DFT results

GGA-PBEsol run on NaBi2 (Immm) finished: density = 8.09 g/cm3, D(EF) = 0.43 per eV per atom